Crystal & Space group & Case & Method & Remark & Result \\
\hline
tetragonal BaTiO3 & P4mm & interstitial Ag, in the growth that favours it most, with chemical potentials relative to the elements of 0 eV for Ag & r2SCAN with HSE06 band edges & the perfect host is probably unstable at 0 K; a lower state may be missing; not checked against measurements & formation energy with Fermi level at valence band top (charge +3) -0.12 eV; formation energy with Fermi level at valence band top (charge +2) 1.40 eV; formation energy with Fermi level at valence band top (charge +1) 3.40 eV; formation energy with Fermi level in mid gap 4.71 eV \\
CH3 adsorbate on Mo(110) precovered with acetylacetonate (acac) at an areal density of 2.3 nm⁻² & - & 1.75 nm² cell, acac: acetylacetonate & rev-vdW-DF2 & this method missed its lab check on clean surfaces; the layer has a lower arrangement that the search missed; the clean surface's cell may differ in width & change in adsorption energy from the clean surface (positive if weaker) 0.07 eV \\
C at the Σ17 (530)[001] symmetric tilt boundary in bcc W & - & one segregated atom for every 0.88 nm² of boundary & r2SCAN & not checked against measurements & free-surface segregation energy from an interstitial site in bulk W (negative if bound) (solute at its most stable site on either fracture surface) -3.49 eV \\
reaction Al(C2H5)3* → Al(C2H5)2* + C2H5* on Al/Rh-terminated RhAl(110) precovered with 4.0 C2H5 per nm² & - & surface cell area 1.01 nm² & r2SCAN+rVV10//rev-vdW-DF2 & the same calculation in rev-vdW-DF2 missed its lab check on clean surfaces' barriers; the barrier may be too high, as the path starts above the reactants' lowest state; the layer rearranges into a higher form than its reference, and a lower one may exist; the saddle is mainly another motion than the bond's breaking & energy of the transition state relative to the gas-phase reactant -0.76 eV; energy of the transition state less that on the clean surface, both relative to the gas 1.08 eV \\